Simulation summary

orthorhombic Ti6Ge5 (Ibam, orthorhombic), (100) surface by DFT (r2SCAN) (remark: on (100), nearest to Ti) -> activation barrier Ea for H2(ads) dissociation calculated with the r2SCAN functional 0.12 eV, H2 dissociation TS energy (r2SCAN) -0.27 eV